Calculated properties

Crystal; Case; Method; Remark; Net Bader charge on the adsorbate [e]; Work function change on adsorption [eV]; Highest harmonic wavenumber of the adsorbate [cm-1]
Mo(C₆H₆) on O-precovered Mo(321) (16.2 O/nm²); 1.11 nm² cell; rev-vdW-DF2; an adsorbed state may be short-lived; 1.62; -2.49; 3123